Computed values

Task: estimate the RPBE-D3(0) on r2SCAN+rVV10 geometries result for a lone H$_2$ molecule on free-standing 2D 1H-MoSe$_2$ with one Se vacancy in its upper atomic plane (remark: r2SCAN+rVV10 missed its lab check on the few such cases measured; the molecule can also react with the sheet).
Answer: physisorption energy on the upper side, negative if bound -0.097 eV

Q: What does HSE06 ΔSCF give for an O atom (bonded to 2 Si at 1.61 Å with an angle of 134°; 2.6 Å from the defect's centre; 1.3 Å into the amorphous SiO2 from the Si/SiO2 interface at the channel's upper face) at interstitial O (charge 0; 0.8 Å into the Si from the Si/SiO2 interface at the channel's upper face) in a stack of HfO2/SiO2 on Si(001) (remark: atoms' shifts narrowly missed their lab check; one small model of the interface)?
A: The O 1s core-level shift (CLS) referenced to the mean binding energy within the a-SiO$_2$ on the channel's upper side in the absence of the defect is -0.35 eV.

Task: estimate the HSE06-D3(BJ)//r2SCAN+rVV10 result for the reaction Al* + 3 F* + CH3CN(g) → AlF3(CH3CN)(g) at the added Al atom (originally bonded to 5 F) on α-AlF$_3$(01$\bar{1}$2) + 1 AlF$_3$ (simulation cell with a 1.92 nm² cross-section parallel to the surface) (remark: not checked against measurements).
Answer: overall energy of reaction per atom etched 1.76 eV

Q: What does rev-vdW-DF2 give for solid Ni(C8H16N3S2)2 (C8H16N3S2 has SMILES CCN(CC)C([S-])=NC(=S)N(C)C) (molecular crystal, space group P21/c, 2 formula units per primitive cell) (remark: this method missed its lab check on differences between like compounds; probably too high, as the crystal has no thermal expansion or disorder; a very soft mode may overstate the entropy and pressure)?
A: The S$_{gas}$ − S$_{solid}$ at 298 K and 1 bar is 321 J/(mol K).

Task: estimate the B3LYP-D4/C-PCM result for the intermediate in the aqueous oxidation of the Ge-Si bond of GeH2-Si on an edge of a ten-atom cage cut from silicon and capped with H, as on a (100) face, with Si elsewhere (a cluster model of SiGe) by H2O2 (3 further explicit waters, etchant at 1 mol/L, multistep oxidation; at this point: with the bond whole).
Answer: Ge–Si(leaving group) distance 2.581 angstrom

Q: What does LAK on r2SCAN geometries give for an O atom (bonded to 1 In and 2 Ga at 1.82 to 2.10 Å) (the 2nd highest in coupling of 3 such) in amorphous multicomponent oxide with In, Ga and Zn cations in a mole ratio of 1:2:1 (no defects, quench #5) (remark: such values missed their lab check; a learned potential made the glass)?
A: The ¹⁷O quadrupole coupling C_Q (eQV_zz/h) is 5.17 MHz.

Task: estimate the HSE result for Pd$_\text{In}$ in bixbyite diindium trioxide [Ia$\bar{3}$] (In sublattice position coordinated by 6 O atoms, mean separation 2.18 Å, total spin magnetization 0 μB (charge state +1), 1 μB (charge state 0)).
Answer: offset ΔQ of the potential energy curve minima for charge states +1 and 0 2.19 amu^½ Å and max. atomic displacement, +1/0 0.26 angstrom

Q: What does ωB97M-V//ωB97X-D3(BJ) give for the gas-phase protolysis Pt(CH3)2CpCl + HCl → Pt(CH3)CpCl2 + CH4 (remark: this method missed its lab check on activation energies)?
A: The enthalpy change at 298 K from the separated reactants to the singlet activated complex of step 1 of 2 is 131.3 kJ mol⁻¹.

Q: What does transition-state theory on r2SCAN+rVV10 give for the reaction Se-Se + H2 → Se-H + H-Se of one molecule with one Se-Se bond in As$_2$Se$_3$ glass (at one 2.37 Å bond picked for a low product, with the attacked Se bonded to 1 Se and 1 As, and the leaving Se to 1 Se and 1 As at an angle of 97° to the bond) (remark: not checked against measurements; a learned potential made the glass; other bonds change too; no tunnelling or back reaction)?
A: The log₁₀(k$_0$/s⁻¹) at 900 °C, with the zero-point term absorbed into the prefactor k$_0$ is 12.0.

Task: estimate the r2SCAN with semicore states result for an O atom (bonded to 4 Zn at 1.94 to 2.30 Å) in amorphous Ga-Zn mixed oxide with a molar Ga-to-Zn ratio of 1:5 (no defects, quench #3) (remark: such values missed their lab check; a learned potential made the glass).
Answer: ¹⁷O quadrupole coupling C_Q (eQV_zz/h) 1.95 MHz

Q: What does HSE06 on r2SCAN geometries give for an In atom (bonded to 6 O; 3.92 Å from the defect) at interstitial H (charge -1; as a hydroxyl; nearest metals Ga at 2.3 Å, Ga at 2.4 Å, In at 2.8 Å, In at 3.0 Å and In at 3.1 Å) in amorphous In-Ga mixed oxide with a molar In-to-Ga ratio of 3:1 (remark: such values missed their lab check, which had only other elements; a learned potential made the glass; it may ionize in a larger cell; metals trap two of the electrons, and in HSE06 such forms are almost never as stable as charge +1)?
A: The ¹¹⁵In NMR quadrupolar coupling parameter C_Q is -241 MHz.

Q: What does r²SCAN give for oxygen on the carbon site at the undissociated 60° dislocation in carbon [Fd$\bar{3}$m] (Burgers vector 1/2⟨110⟩, line along ⟨110⟩, glide plane (111), core structure: glide set, with a 5/7 ring and its core atoms paired along the line, one defect per 10.1 Å of line) (remark: not checked against measurements)?
A: The (+1/0) transition level above the bulk valence band maximum for the defect at the dislocation core is 0.97 eV, the (0/-1) transition level above the bulk valence band maximum for the defect at the dislocation core is 2.78 eV, the charge transition level ε(+1/0) in the bulk, relative to the VBM is 1.48 eV and the charge transition level ε(0/-1) in the bulk, relative to the VBM is 3.55 eV.

Q: What does harmonic transition-state theory on r2SCAN+rVV10//rev-vdW-DF2 give for the reaction SiH4* → SiH3* + H* on Si-terminated IrSi(011) (axes b < a < c) precovered with 4.4 PF3 per nm² (1.57 nm² of surface per periodic cell) (remark: the same calculation in rev-vdW-DF2 missed its lab check on clean surfaces' barriers; the saddle is mainly another motion than the bond's breaking)?
A: The log10 of the forward rate constant in s⁻¹ at 200 °C is 10.2, the log10 of the forward rate constant in s⁻¹ at 300 °C is 10.4, the log10 of the forward rate constant in s⁻¹ at 400 °C is 10.5 and the log₁₀ of the reaction probability per gas-surface collision at 300 °C, without blocking by the layer is -1.7.

Q: What does r²SCAN give for Zr-site Re in amorphous Cu$_{50}$Zr$_{50}$ (average over sites) (remark: not checked against measurements; a learned potential made the glass; only 1 site gave a value)?
A: The energy of substitution with Re and Zr chemical potentials taken from the bulk elements is 0.79 eV.

Task: estimate the HSE result for an O vacancy with added S near the interface of amorphous HfO2 on amorphous In2O3 (0.0 Å into the amorphous HfO2 from interface 1) (remark: one site in one model; the defect moves or rebonds away from this site; its depth differs with its charge).
Answer: total spin magnetisation in charge state +5 1 μ_B, shortest bond length of the S atom, to O, charge state +5 1.522 angstrom, intrinsic atomic orbital (IAO) partial charge of S in charge state +5 1.26 e and Hirshfeld spin population of the most spin-polarized atom, S, charge state +5 0.38 μ_B

Task: estimate the r2SCAN ΔSCF result for P on Si's site next to P on Si's site in ZrSiO4 [I41/amd] (charge 0, atom: O with 1 P at 1.55 Å and 2 Zr at 2.21 to 2.37 Å, 1.5 Å from the defect) (remark: such values missed their lab check).
Answer: ΔBE(O 1s) vs. defect-free bulk 1.15 eV, initial-state contribution to the O 1s core-level shift relative to the perfect crystal 0.97 eV and ΔE$_B$(O 1s) due to final-state effects (vs. the pristine host) 0.18 eV

Task: estimate the rev-vdW-DF2 result for gaseous Cr(C9H10O)(CO)3 (C9H10O has SMILES CC1COc2ccccc21) (from the crystal, s.g. C2/c, 8 f.u./primitive cell).
Answer: molecular dipole moment 6.37 D and Cr-C bond length (avg.) 2.091 angstrom

Task: estimate the GGA-PBEsol result for the band of the Hf-N stretch of N bonded to two C and Hf (mixed with the rock of CH3 bonded to C; skeletal bend at N bonded to two C and Hf; one mode per cell) at the reacting site after the step Si-H* + Hf(NEt2)4 → Si-Hf(NEt2)3* + HNEt2 on Si(100)-(2×1):H with one H bonded to each Si of every dimer (cell covering 1.2 square nanometres) (remark: not checked against measurements; the product may have lower forms; rough, from few k-points).
Answer: infrared intensity per cell, sum of the two in-plane polarizations 14 km/mol

Q: What does r2SCAN with semicore states give for an O atom (bonded to 3 Ga at 1.81 to 1.95 Å) in Ga$_2$O$_3$ in the amorphous phase (no defects, quench #6) (remark: such values missed their lab check; a learned potential made the glass)?
A: The ¹⁷O quadrupole coupling C_Q (eQV_zz/h) is 4.24 MHz.

Q: What does r2SCAN+rVV10 give for the reaction Ge-O + CH3OH → Ge-OCH3 + H-O of one molecule with one Ge-O bond in GeO$_2$ glass (representative scissile bond of 1.76 Å, attacked Ge center 4-fold coordinated by O, departing O 2-fold by Ge with a bond angle of 126°) (remark: a learned potential made the glass; the attacked bond doesn't fully break)?
A: The computed electronic gap of the cell at k = 0 in the transition state (TS) is 2.92 eV and the computed Γ-point electronic gap of the cell in the reaction's final state is 2.17 eV.

Q: What does r²SCAN give for an O atom (bonded to 3 Ga and 1 Zn; to 3 Ga without the defect; 2.72 Å from the defect) at an O vacancy (charge +2; the missing O was bonded to 1 In, 1 Ga and 1 Zn; nearest metals Zn at 2.3 Å, In at 2.4 Å, Ga at 2.6 Å, In at 3.0 Å and In at 3.2 Å) in amorphous multicomponent oxide with In, Ga and Zn cations in a mole ratio of 2:3:1 (remark: such values missed their lab check; a learned potential made the glass; includes a lasting rearrangement of the glass; the sign means little, as η is near 1)?
A: The ¹⁷O quadrupole coupling C_Q (eQV_zz/h) is 1.88 MHz and the electric field gradient asymmetry parameter is 0.93.

Q: What does rev-vdW-DF2 give for SiH$_3$CH$_3$ adsorbed on the Si-terminated (111) face of C54-type TiSi$_2$ after preadsorption of 15.4 F atoms per nm² (1.36 nm² of surface per periodic cell) (remark: this method missed its lab check on clean surfaces; the surface itself rearranges; the layer rearranges into a lower form than its reference; the layer has a lower arrangement that the search missed; may include a further rebuilding of the surface)?
A: The E$_{ad}$ (negative = bound) is -0.26 eV.

Q: What does r²SCAN give for gold hopping between interstitial positions in sinoite (disilicon dinitride oxide) (path: the lowest for long-range travel along one line, charge -1) (remark: a rival form or path lies close; not checked against measurements)?
A: The migration volume (positive if pressure raises the barrier) is 2.7 Å^3, the biaxial strain sensitivity of the activation energy for migration, (001) plane, tension positive is -67 meV/% and the strain coefficient of the migration energy under uniaxial tension along [100] is -22 meV/%.

Task: estimate the rev-vdW-DF2 result for CH$_2$CCHC* → CH$_2$C* + CHC* on Al-terminated Ni$_2$Al$_3$(10$\bar{1}$1) (remark: not checked against measurements).
Answer: reaction energy relative to isolated adsorbed species, without coadsorbate interactions 0.15 eV